{"compound": "monoclinic RbHgI3·H2O", "space_group": "Cc, No. 9", "method": "r2SCAN+rVV10", "mercury electric field gradient (Vzz) [×10²¹ V/m²]": -14.6, "mercury electric field gradient (EFG) asymmetry parameter": 0.90}
{"compound": "tetragonal AuCaCoP", "space_group": "P4/nmm, No. 129", "method": "r²SCAN", "gold electric field gradient (Vzz) [×10²¹ V/m²]": 42.3, "gold electric field gradient (EFG) asymmetry parameter": 0.00, "Au NQCC (absolute value) [MHz]": 560, "max. NQR freq. (Au) [MHz]": 280}